DFT results

CoGe4Pd2Pt (Pm)
functional: MACE-MPA-0 (machine-learned potential)
bulk modulus K: 135 GPa